Compound	Space group	Theory	Remark	Result
(211) Cd11In surface	I41/amd	r2SCAN	perhaps lowered by a distortion	surface formation energy 0.51 J m⁻²
chalcopyrite MgSiAs2	-	r²SCAN+rVV10	-	highest principal lattice thermal conductivity (LTC) at 300 K from an r2SCAN phonon BTE calculation 19.88 W m-1 K-1; isotope effect P = κ_pure/κ_nat − 1 on the lattice thermal conductivity at 300 K in vdW-corrected r2SCAN 1.12 %